Calculated properties

Calculations on a struck B lattice atom in boron nitride [No. 216] (primary knock-on atom with 4 bonds to N, initial kinetic energy 74 eV, directed along [0.34 0.92 -1], 49° from head-on with a bonded neighbor, aimed 0.6 Å wide of the B atom 2.5 Å ahead, one 184-atom simulation at 0 K) with r²SCAN molecular dynamics yield a potential energy relative to the perfect crystal at 2.17 fs of 6.65 eV, a potential energy relative to the perfect crystal at 3.13 fs of 10.50 eV, a potential energy relative to the perfect crystal at 4.45 fs of 17.32 eV, a potential energy relative to the perfect crystal at 6.97 fs of 25.45 eV, a potential energy relative to the perfect crystal at 10 fs of 27.84 eV and a potential energy relative to the perfect crystal at 15.13 fs of 43.29 eV.